DFT results

Hf-doped rutile GeO2 (P42/mnm) with 4.17% of the Ge sites substituted (1.5×10²¹ cm⁻³), periodic charge-neutral doping, pristine r2SCAN lattice constants, SOC not included / TASK on r²SCAN geometries (remark: the same calculation in HSE06 missed its lab check) / computed doping-induced change in the separation of the host-like conduction and valence band edges: 0.220 eV
In2O3 (Ia-3) with Sc on 1.56% of the In sites (4.8×10²⁰ cm⁻³), periodic array of neutral dopants, site beside 6 O, at the undoped r2SCAN lattice, site symmetry 2, no spin-orbit coupling / LAK on r²SCAN geometries (remark: the same calculation in HSE06 missed its lab check; another form is close in energy, and other methods may prefer it) / computed doping-induced change in the separation of the host-like conduction and valence band edges: 0.045 eV
R3m-structured InGaZnO4 with 7.7×10²⁰ Sc atoms per cubic centimeter in place of 6.25% of its Ga atoms, gallium and zinc occupying different crystal layers, neutral dopant superlattice, r2SCAN cell parameters of the undoped host, SOC excluded / LAK on r²SCAN geometries (remark: the same calculation in HSE06 missed its lab check) / computed doping-induced change in the separation of the host-like conduction and valence band edges: 0.075 eV
Mn-substituted In2O3 (Ia-3, 3.12% of In atoms replaced, dopant density 9.5×10²⁰ cm⁻³), periodically repeated neutral dopants, site with 6 O neighbors and point symmetry 2, r2SCAN lattice constants of the pristine host, no SOC / TASK on r²SCAN geometries (remark: not checked against measurements; another form is close in energy, and other methods may prefer it; other states lie between the host-like edges) / computed doping-induced change in the separation of the host-like conduction and valence band edges: 0.043 eV